Computed values

Crystal	Space group	System	Method	Remark	Total energy with respect to the C2/m structure [meV atom⁻¹]
α-Bi2Pd	No. 12	input structure in space group P-1	r2SCAN+rVV10	doubtful: it includes the strain energy of another functional's geometry	-0.15
Pb2SSe	P4/mmm	-	rSCAN	-	7.55
perovskite cadmium metastannate	-	-	PBE+D3	doubtful: it includes the strain energy of another functional's geometry	-58.95
indium monotelluride (InTe)	No. 187	-	r2SCAN+D3(BJ)	doubtful: it includes the strain energy of another functional's geometry	-43.62